First-principles data

According to DFT (PBEsol), Cu₂GaLaTi (space group I4̄m2) (lattice parameters set to LaTiIr₂Ga values) has a density of states within about 0.2 eV of the Fermi level of 0.881 states/eV per atom, a Drude plasma energy (mean over directions) of 2.374 eV, a Drude plasma energy (in the basal plane) of 2.405 eV, a Drude plasma energy (along c) of 2.309 eV, a resistivity times mean free path, ρλ (mean over directions) of 21.84 10⁻¹⁶ Ω m² and a resistivity times mean free path, ρλ (in the basal plane) of 21.25 10⁻¹⁶ Ω m².

According to MS0, CoTa₂ (space group I4/mcm) (remark: doubtful: the average over energy may be far from the value at the Fermi level itself, and can even change the other way) has a density of states within about 0.2 eV of the Fermi level of 0.860 states/eV per atom.